[r²SCAN] hexagonal NiZr5Ge3 in P63/mcm: density = 7.28 g/cm³, energy above competing phases = 75 meV/atom, cohesive energy = 5.73 eV/atom, states at Fermi level = 0.69 per eV per atom
[r²SCAN] Cu4O(AsO4)2 in P-1: density = 5.01 g/cm³, energy above competing phases = 14 meV/atom, cohesive energy = 4.15 eV/atom